ordered In₀.₁₂₅Al₀.₈₇₅N (space group No. 8), Ru(In) defect, an ordered alloy
functional: r2SCAN meta-GGA
remark: the spin is unsure
no. of unpaired e⁻ (charge +3): 2
no. of unpaired e⁻ (charge +2): 1
no. of unpaired e⁻ (charge +1): 0.0
no. of unpaired e⁻ (charge 0): 1
no. of unpaired e⁻ (charge -2): 3
local magnetic moment on the Ru atom in charge state +3, within its PAW sphere: 1.14 Bohr magnetons